P-3m1 BaMg2P2(0001) on Ia-3 La2O3(110); r²SCAN+rVV10; interface separation energy: 1.19 J m-2; smallest cross-interface atomic separation: 1.96 Å; interface dipole: 1.65 eV
Sc2O3 (100)/Bi2MgO6 (100) interface; r²SCAN+rVV10 with HSE06 band edges; VBO (Sc2O3 relative to Bi2MgO6): 0.60 eV; CBO (Sc2O3 relative to Bi2MgO6): 5.22 eV